crystal	symmetry	case	functional	remark	result
YSc3In2N6	P3m1	(10-10) biaxial strain, ε = +4.5%	r²SCAN	-	strain-induced change in total energy 57.83 meV per atom; mean in-plane stress (negative in compression) 15.23 GPa
In2GaF5	I4mm	+1% [110] uniaxial strain	rVV10	-	strain-induced change in total energy 0.045 meV per atom; uniaxial stress (tension positive) 0.069 GPa
InGaTe3	Cmc21	+3% uniaxial strain along [100]	r2SCAN+D3(BJ)	-	strain-induced change in total energy 4.976 meV per atom; uniaxial stress (tension positive) 1.601 GPa
CsAcSe2	P63/mmc	(11-20) biaxial strain, ε = +0.8%	r²SCAN	-	strain-induced change in total energy 0.902 meV per atom; mean in-plane stress (negative in compression) 0.460 GPa
RbCaH2F	P4/mmm	+1.6% uniaxial strain along [100]	PET-MAD-S 1.6+D3(BJ) (machine-learned potential)	-	strain-induced change in total energy 0.885 meV per atom; uniaxial stress (tension positive) 0.978 GPa
β-beryllium monoxide	-	+1% [110] uniaxial strain	r²SCAN	-	strain-induced change in total energy 0.793 meV per atom; uniaxial stress (tension positive) 3.578 GPa
BaAg2SnS2Se2	C2	(001) biaxial strain, ε = +1%	TM	-	strain-induced change in total energy 0.743 meV per atom; mean in-plane stress (negative in compression) 0.461 GPa
ordered In0.6Al0.4As0.2Sb0.8	R3m	(0001) biaxial strain, ε = -0.5%	GGA-PBEsol	-	strain-induced change in total energy 0.500 meV per atom; mean in-plane stress (negative in compression) -0.519 GPa
In2Ga2BAs5	I-4m2	+4.5% [110] uniaxial strain	GAM	-	strain-induced change in total energy 10.19 meV per atom; uniaxial stress (tension positive) 3.128 GPa
magnesium metavanadate (MgV2O6)	C2/m	-2.4% biaxial strain in (010), no Poisson relaxation	GGA-PBEsol	-	strain-induced change in total energy 4.969 meV per atom; mean in-plane stress (negative in compression) -2.520 GPa
W2Co3Al	Cmmm	(001) biaxial strain, ε = -1.2%	EAM (force field)	doubtful: it relaxed to a cell whose proportions differ from the given one's by over 8%	strain-induced change in total energy 1.964 meV per atom; mean in-plane stress (negative in compression) -1.897 GPa
RbAu3Si	R3m	(11-20) biaxial strain, ε = +0.5%	N12	-	strain-induced change in total energy 0.279 meV per atom; mean in-plane stress (negative in compression) 0.420 GPa